Calculated properties

We ran rev-vdW-DF2 on SnPt2O6 (C2/m) and found that its V/N is 12.4 Å3/atom.